compound, symmetry, functional, bulk modulus K [GPa]
Ag2ZnSiTeS3, Cm, r2SCAN+rVV10, 64
ordered Hf1.5Zr0.5N, C2/m, r2SCAN, 179
KGdMo2O8, P-1, r2SCAN, 52
Ag8Cu8Hg8MnGe7S32, I-4, r2SCAN, 67